monoclinic ZrO$_{2}$, Cl dopant on an O site next to a Ga dopant on a Zr site (ClO–GaZr), charge -1, spin 1/2, on the O site with 3 Zr at a mean 2.09 Å, about C1 symmetry, nucleus: Zr with 7 O at 2.05 to 2.30 Å, 3.29 Å from the atom with the most spin by r²SCAN on HSE06 geometries (remark: this charge is never the stable one) => integrated spin magnetization in the atom's Voronoi volume 0.042 electrons